Computed values

compound  space group  case  method  remark  result  experiment
ScBiSb2Te6  -  neutral Te vacancy (site 2 of 6) in a sheet, 20-atom cell  DFT-r2SCAN  -  height difference Δz between the highest and lowest atoms 7.314 Å; average outward breathing displacement of the defect's nearest neighbours -0.016 Å; displacement d$_{max}$ of the most displaced host atom 0.279 Å  -
Mg2SiO4  Fd-3m  -  DFT-PBEsol  -  enthalpy of formation -2.88 eV/atom  formation enthalpy -2133.2 kJ/mol, or -3.1585 eV/atom (γ (spinel), 298 K, assessed from calorimetry and phase equilibria)
CuZnAl4  I422  (100) surface, 9.1 Å film  DFT-PBEsol  -  E$_{vac}$ − E$_{F}$ 4.26 eV  -
(001) rock-salt zirconium(III) nitride surface  Fm$\bar{3}$m  6.9 Å thick film  DFT-PBEsol  doubtful: it includes the strain energy of another functional's geometry  surface formation energy 1.61 J/m²  -
orthorhombic In$_{4}$GaSb$_{5}$  Imm2  -  DFT-PBEsol  -  calculated electronic band gap 0.00 eV  Ga0.2In0.8Sb (alloy, F-43m): band gap 0.23 eV (polycrystal, 300 K, electrical and optical)
hexagonal MoSeTe  P$\bar{6}$m2  neutral tellurium monovacancy, 24-atom supercell, referenced to the pure elements  PET-OMat-S (machine-learned potential)  doubtful: it includes the strain energy of another functional's geometry  energy of formation 2.29 eV  -
(0001) dhcp metallic silver surface  -  4.7 Å thick film  RPBE  doubtful  mean density of states in a window of roughly ±0.2 eV centred on E$_{F}$ 0.289 states/eV per atom  -
hexagonal BaSi$_{2}$ (barium silicide)  P6/mmm  yttrium at the barium position, on 1 of 12 sublattice sites  DFT-PBEsol  -  lattice parameter a 4.100 Å; lattice constant c 4.919 Å; average nearest-neighbor distance at the 12-coordinate dopant site 3.316 Å; change in cell volume per atom -1.900 %  -
Cu2As  P4/nmm  (100) surface, 5.6 Å film  DFT-PBEsol  -  E$_{vac}$ − E$_{F}$ 4.82 eV  -
cubic scandium(III) fluoride  -  neutral fluorine monovacancy, 32 atoms per supercell  DFT-r2SCAN  -  net μ$_{spin}$ per cell 1 μB; max. atomic spin moment m$_{s}$ 0.213 μB  -
VSnS$_{4}$  -  nanosheet  DFT-PBEsol  -  E$_{vac}$ − E$_{F}$ 5.95 eV  -
monoclinic Si$_{3}$Ge$_{3}$N$_{8}$  C2  -  DFT-r2SCAN  -  VRH shear modulus G 136.1 GPa; VRH-averaged elastic modulus E 343.9 GPa; largest normal-mode wavenumber at the simulation cell's Brillouin-zone center 932.0 1/cm; excess enthalpy over a mechanical mixture of I$\bar{4}$3d Ge$_{3}$N$_{4}$ and I$\bar{4}$3d Si$_{3}$N$_{4}$ 1.610 meV atom⁻¹; Poisson's ratio (Voigt–Reuss–Hill average) 0.263; H$_{V}$ (empirical estimate) 20.55 GPa  -
orthorhombic Hf$_{2}$CoNi$_{3}$Si$_{4}$  C222  -  DFT (LDA)  -  total magnetic moment per atom 0.06 μB per atom  -
Pd (palladium)  -  -  LDA (VWN)  doubtful  mean density of states in a window of roughly ±0.4 eV centred on E$_{F}$ 1.581 states/eV per atom  -
(110) tetragonal PtCu surface  P4mm  5.8 Å thick film  DFT (LDA)  -  nearest-neighbor distance averaged over all atoms 2.516 Å; film thickness t from the outermost nuclear positions 3.899 Å; closest atom–atom distance 2.419 Å  -
(11$\bar{2}$0) hexagonal MoRuN$_{2}$ surface  P6$_{3}$/mmc  7.1 Å thick film  DFT-PBEsol  -  surface formation energy 2.03 J/m²  -